First-principles data

formula  system  method  remark  result
V_O–2H complex near the HfO₂/Ge(001) interface  0.4 Å into the amorphous HfO2 from interface 1, the upper (001) face of Ge against HfO2  r2SCAN  one site in one model; one charge is only metastable; the passivant doesn't stay bonded at the defect; includes a wider rearrangement of the stack; an unsure charge correction; the same calculation in HSE06 missed its lab check  Et − Ev (+4/+3), Ge -0.43 eV; Et − Ev (+4/+2), Ge -0.43 eV
a 6-atom W cluster on bare monoclinic WO3(001)  lowest flat-lying form  r²SCAN+rVV10  the flat form isn't level  min. d(W–W), intracluster 2.35 Å; shortest bond length to surface O 1.95 Å; Bader charge transfer from the cluster to the support (positive when the cluster loses electrons) 4.33 e; cluster-projected net spin moment, Hirshfeld scheme 1.1 Bohr magnetons; adhesion energy relative to the free cluster frozen in its supported geometry (positive = bound) 14.53 eV
As₂Se₃ (amorphous)  reaction Se-Se + HF → Se-F + H-Se of one molecule with one Se-Se bond, at one 2.35 Å bond picked for a low transition state, for a low product and as typical, with the attacked Se bonded to 1 Se and 1 As, and the leaving Se to 1 Se and 1 As at an angle of 101° to the bond, with the molecule beside it, before it reacts  r²SCAN+rVV10  a learned potential made the glass  Bader atomic charge Q of the attacked selenium centre -0.21 e; net Bader charge on the departing Se -0.21 e; Bader charge on the F atom of the molecule -0.79 e; Bader charge of the transferred hydrogen 0.72 e
diffusion of the pair of substitutional Al and a vacancy on Hf sites along the (100) twin boundary in monoclinic HfO2  charge -5  DD-PBE0  the same calculation in r2SCAN missed its lab check; no finite-size charge correction  ΔEm ([010]) 3.55 eV; ΔEm ([001]) 3.14 eV; minimum migration barrier over directions, relative to the bulk value -0.12 eV
surface reaction Co(CH₂CHCH₂)(CO)₃* → Co(CH₂CHCH)(CO)₃* + H* on CoSi (100), Co/Si-terminated, carrying 15.4 H per nm² beforehand  1.56 nm² cell  optB88-vdW//rev-vdW-DF2  the same calculation in rev-vdW-DF2 missed its lab check on clean surfaces' barriers  apparent activation energy relative to the gas-phase reactant 0.06 eV; coverage-induced shift of the transition-state energy from its clean-surface value, both relative to the gas phase 1.46 eV
SiO₂/Si(110) interface  Si atom (bonded to 1 B at 2.07 Å and 3 Si at 2.36 to 2.40 Å; bonded to the added B; 0.8 Å into the Si from the interface) at a Si dangling bond (backed by two O and one Si) with B in place of the Si (charge 0; 1.0 Å into the amorphous SiO2 from the interface) in a stack  PBEsol ΔSCF on HSE06 geometries  atoms' shifts narrowly missed their lab check; one small model of the interface; the frozen core made Si's shifts 12% too large in test molecules  binding-energy shift of the Si 2p photoemission line from its mean position in the defect-free Si interior -0.14 eV; ΔE_init(Si 2p) relative to the mean binding energy inside the defect-free Si -0.35 eV; total minus initial-state Si 2p binding energy shift, both relative to the interior average of the defect-free Si 0.21 eV
amorphous Ga-Zn-O with Ga:Zn = 2:1  Ga atom (bonded to 4 O; 3.19 Å from the defect) at interstitial H (charge -1; as H on metal; nearest metals Ga at 1.5 Å, Ga at 2.5 Å, Ga at 2.8 Å, Ga at 3.0 Å and Ga at 3.1 Å)  HSE06 on r²SCAN geometries  such values missed their lab check; a learned potential made the glass; usually not the lowest form at this charge; the sign means little, as η is near 1  ⁷¹Ga quadrupole coupling C_Q (eQV_zz/h) 12.5 MHz
SiHCl₃* → SiHCl₂* + Cl* on the Si-terminated NiSi₂(111) surface with 7.8 CO/nm² preadsorbed  1.15 nm² cell  harmonic transition-state theory on RPBE//rev-vdW-DF2  the layer has a lower arrangement that the search missed; the surface itself rearranges; counts from the reactant's rearranged layer; the top may be too high, as its layer is in a higher form than the reactant's; the layer is metastable; the barrier may be too low, as DFT didn't follow the whole path  log10 of the reactive sticking coefficient at 300 °C, neglecting site blocking by the layer -13.6
individual iridium adatom on the surface of monolayer 1T-HfS₂  -  transition-state theory on HSE06//r²SCAN+rVV10  the same calculation in r2SCAN+rVV10 missed its lab check on barriers; the prefactor is assumed, and may be tenfold off  per-path rate constant for hopping in the lowest-barrier direction at 25 °C 58000 s⁻¹; per-path rate constant for hopping in the lowest-barrier direction at 100 °C 3e+06 s⁻¹; per-path rate constant for hopping in the lowest-barrier direction at 250 °C 2.9e+08 s⁻¹; per-path rate constant for hopping in the lowest-barrier direction at 400 °C 3.9e+09 s⁻¹
otherwise clean AlN(10-10)  reaction C2H5* + H* → C2H6(g) (recombinative desorption) at two top atoms that face each other across a trough (Al-C2H5 and N-H), 1.23 nm² cell  HSE06-D3(BJ)//r²SCAN+rVV10  r2SCAN+rVV10 missed its lab check on barriers; the saddle covers only part of the step  activation energy measured from the first image of the path 1.22 eV; effective barrier with desorption included (largest climb from any state to a later one along the reaction path) 1.30 eV
diamond (C)  Mn substitutional, total magnetic moment 2 μB for q = +1 and 1 μB for q = 0  HSE06  such values missed their lab check  E(q = +1, Req of q = 0) − E(q = +1, Req of q = +1) 0.06 eV; electron–phonon coupling strength (Huang–Rhys factor) in charge state +1, from the geometry of charge state 0 0.50; effective phonon energy at charge +1, +1/0 configuration coordinate 111 meV; E(q = 0, Req of q = +1) − E(q = 0, Req of q = 0) 0.06 eV; electron–phonon coupling strength (Huang–Rhys factor) in charge state 0, from the geometry of charge state +1 0.50; effective phonon energy at charge 0, +1/0 configuration coordinate 113 meV
HF-containing peracetic acid (aq) oxidation of the Si-Ge bond of SiH(GeH₃)(OH)-GeH₃ (SiGe cluster model)  3 further explicit waters, etchant at 1 mol/L, its parts already together, multistep oxidation  B3LYP-D4/C-PCM  this method missed its lab check; ωB97M-V's barriers for Ge and SiGe are far above those from measured etch rates  increase in Gibbs energy at 25 °C across the pair of points setting the barrier in ωB97M-V 66.6 kJ/mol
the aqueous cleavage of the Si-N bond of Si(CH2SiH3)(OH)2-NHSiH3 (a cluster model of SiCN) by H3PO4 with H3O⁺  3 further explicit waters, etchant at 1 mol/L, its parts already together, associative path  LC-ωPBE-D3(BJ)/SMD//B3LYP-D4  this method missed its lab check; ωB97M-V's Si-N barriers are far below those from measured etch rates  activation free energy at 25 °C (largest rise from the reactants or any earlier minimum) 43.7 kJ/mol; decadic logarithm of the Eyring–Polanyi rate per bond in s⁻¹ at 25 °C with the pre-formed etchant complex at 1 mol dm⁻³ 5.1
Ti substituting for W at the (114)[1-10] symmetric tilt grain boundary in C11b WSi2  substituting on the most open W site, one solute atom per 0.82 nm²  r2SCAN  not checked against measurements  energy of the segregated solute minus that of the solute on a substitutional site in bulk WSi₂ -0.40 eV
transition structure for forming SiH₂Cl and GeH₃Cl from SiH₂Cl₂ and GeH₃ by gas-phase abstraction  doublet path  ωB97X-D3(BJ)  -  breaking Si–Cl bond length 2.51 Å; Mayer bond order for the Si-Cl bond being cleaved 0.48; length of the forming Ge–Cl bond 2.44 Å; MBO of the forming Ge–Cl bond 0.54
bare tetragonal W2N(001), of the β-Mo2N type  ordered monolayer of the carboxylic acid C5H10O2 (R-COOH → RCOO* + ½ H2, R = butyl), 3.64 molecules per nm², 2 per cell  rev-vdW-DF2  this kind of calculation missed its lab check; such tilts were far too large  average inclination of the tails to the substrate normal 68 degrees